First-principles data

[r2SCAN+rVV10] Ge(100)-(2×1) with every dimer capped by one SH and one H, the SH groups aligned on one side of the row, surface S atom (bonded to Ge, and to Mo of the adsorbate; 0.1 Å above the adsorbate-free surface's top heavy atom) beside the adsorbed product of the step S-H* + MoO2Cl2 → S-MoO2Cl* + HCl, coverage 0.78 per nm² (remark: the product may have lower forms): S–Ge bond length = 2.30 angstrom, S–Mo bond length to the adsorbate = 2.26 angstrom